Computed values

formula & symmetry & method & remark & result \\
\hline
LiMgFe4O8 & F-43m & PBEsol+U & not the ground state & N(E) within ~0.4 eV of E$_{F}$ 0.276 states/eV per atom; spin polarization near E$_{F}$ 99.99 %; maximum spin magnetic moment on a single atom 4.213 μB \\
2H-LaBr$_{2}$ & - & PBE+D3(BJ) & doubtful & N(E) within ~0.4 eV of E$_{F}$ 0.874 states/eV per atom \\